Simulation summary

At the SevenNet-l3i5 (machine-learned potential) level, TiTa2Mo3 [Cmm2] shows an enthalpy of formation of -0.1 eV atom⁻¹.